When a surface Mo atom (bonded to 10 Mo, and to N of the adsorbate; 0.2 Å above the adsorbate-free surface's top heavy atom; one of 3 alike) beside intact adsorbed Hf(NEtMe)4 on bare Mo(110) surface (adsorbate coverage of 0.65 per nm²) is calculated with RPBE ΔSCF on r2SCAN+rVV10 geometries (remark: its lab check passed, but had no case like this), the core-level Mo 3d5/2 binding energy (from the Fermi level, calibrated to one measured line) is 227.76 eV and the core-level Mo 3d5/2 binding-energy shift (relative to the substrate's own line) is -0.14 eV.